Simulation summary

According to rev-vdW-DF2, the band of the O-H stretch of weakly hydrogen-bonded OH bonded to Si (the lower in wavenumber of 2 such; one mode per cell) at the reacting site before the step O-H* + Hf(MeCp)2Me(OMe) → O-Hf(MeCp)Me(OMe)* + MeCpH on (101) surface of α-cristobalite SiO₂ with 4.9 Q³ silanols/nm² (cell area 1.6 nm²) (remark: such values missed their lab check in r2SCAN+rVV10) has a harmonic wavenumber of 3540 cm-1.